CrPdAs in Pnma, (001) surface, 15.1 Å film by vdW-DF -> magnetic moment per atom 1.03 μB per atom
GdRhSi(110) slab in Pnma, 3.7 Å slab by PBEsol -> magnetic moment per atom 2.36 μB per atom
Cs2UBr6 in Fm-3m, (111) surface, 12.7 Å film by PBEsol -> magnetic moment per atom 0.22 μB per atom
Co3Ni2(10-11) slab in R-3m, 8.5 Å slab by LDA -> magnetic moment per atom 1.26 μB per atom
Rh2NiAl in Fm-3m, (110) surface, 4.2 Å film by PBEsol -> magnetic moment per atom 0.42 μB per atom
Mn2Pt6Ni(001) slab in Fmmm, 17.4 Å slab by PBEsol (remark: not the ground state) -> magnetic moment per atom 0.93 μB per atom
RuIrCo3 in Imm2 by vdW-DF-cx -> magnetic moment per atom 0.35 μB per atom
EuHg3, (0001)-oriented film, roughly 8 Å in thickness, outermost Eu sites occupied by Y by PBEsol+SOC -> magnetic moment per atom 0.59 μB per atom
MnSeF in P3m1, nanosheet, number of layers: 3 by HSE06 -> magnetic moment per atom 1.33 μB per atom
In2CrTeO8(010) slab in Cmmm, 10.3 Å slab by r2SCAN+rVV10 -> magnetic moment per atom 0.17 μB per atom
Zr2Ge, (100)-oriented film, roughly 10 Å in thickness, outermost Zr sites occupied by Ti by HISS -> magnetic moment per atom 0.40 μB per atom
Cs2CrF6 in Fm-3m by PBEsol -> magnetic moment per atom 0.22 μB per atom
Nb8Co(100) slab in I4/mmm, 14.4 Å slab by HSE06 -> magnetic moment per atom 0.16 μB per atom
HfFeGe in I4/mmm by PBEsol+SOC -> magnetic moment per atom 0.52 μB per atom
NiAsO4(100) slab in I41md, 9.3 Å slab by r²SCAN -> magnetic moment per atom 0.17 μB per atom
CsRbCdNiF6 in F-43m by PBEsol (remark: not the ground state) -> magnetic moment per atom 0.20 μB per atom
Fe4PdNi7(001) slab in P-1, 12.3 Å slab by PBEsol -> magnetic moment per atom 1.33 μB per atom
YbVO4(110) slab in I41/amd, 4.9 Å slab by r²SCAN (remark: 4f moments left out) -> magnetic moment per atom 0.00 μB per atom
RuRh2Co in P4/mmm, (110) surface, 3.7 Å film by r²SCAN -> magnetic moment per atom 1.03 μB per atom
LaNiO6I in P312, (11-20) surface, 5.2 Å film by HSE12s -> magnetic moment per atom 0.22 μB per atom
Co3Pt3Ni2(100) slab in Immm, 7.3 Å slab by r²SCAN -> magnetic moment per atom 1.10 μB per atom
RuNi4(010) slab in Immm, 5.3 Å slab by BEEF-vdW -> magnetic moment per atom 0.50 μB per atom
CoO(11-20) slab in P63mc, 8.6 Å slab by r²SCAN (remark: not the ground state) -> magnetic moment per atom 1.50 μB per atom
MnGaAl2(100) slab in I4/mmm, 5.6 Å slab by PBEsol -> magnetic moment per atom 0.51 μB per atom